r2SCAN meta-GGA predicts that SnCo$_4$Mn$_3$ (space group No. 123) (remark: doubtful) has a spin polarization near the Fermi level of 51.99 %.